Ba4Ag3Ga (Pmm2), neutral vacant barium site (next to 3 Ag and 4 Ga), supercell size: 32 atoms
functional: r²SCAN
density of electronic states g(E) within roughly 0.4 eV on either side of the Fermi level: 0.758 states/eV per atom